First-principles data

Formula & System & Functional & Remark & Threshold defect concentration (lowering the lattice thermal conductivity at 300 K by 10%) [cm⁻³] & Threshold defect concentration (lowering the lattice thermal conductivity at 300 K by 50%) [cm⁻³] \\
\hline
germanium & Mn_Ge, neutral defect with 3 unpaired electrons & HSE06 (partly with r2SCAN force constants) + T-matrix and Boltzmann transport & the same calculation in r2SCAN missed its lab check; leaves out scattering by the defect's spin or reorientation; from a small supercell, whose images affect the defect strongly & 3.8e+18 & 8e+19 \\
gallium(III) nitride & Cu_Ga, neutral defect with 2 unpaired electrons, directionally averaged & r2SCAN + T-matrix and Boltzmann transport & this method missed its lab check; leaves out scattering by the defect's spin or reorientation; rough, as its electronic state depends on the k-points & 8e+18 & 9.4e+19 \\